Computed values

Cu5Al25TeS39 (P1) by r²SCAN+rVV10 => mass density 2.76 g/cm^3, energy relative to the most stable decomposition products 43 meV atom⁻¹, atomisation energy per atom 4.51 eV atom⁻¹